DFT results

Q: What does PBEsol give for Pt₃Pd₃Cr₂ [Fmmm]?
A: The mean nearest-neighbour (NN) distance of palladium for a coordination number of 12 is 2.718 Å.

Q: What does r2SCAN give for Pd₅Ag₃ [Imm2]?
A: The mean nearest-neighbour (NN) distance of palladium for a coordination number of 12 is 2.810 Å.

Task: estimate the r2SCAN result for In₂Au₃Pd₄ [C2/m].
Answer: mean nearest-neighbour (NN) distance of palladium for a coordination number of 12 2.887 Å

Task: estimate the r2SCAN result for PdCu₃Ir₄ [C222].
Answer: mean nearest-neighbour (NN) distance of palladium for a coordination number of 12 2.671 Å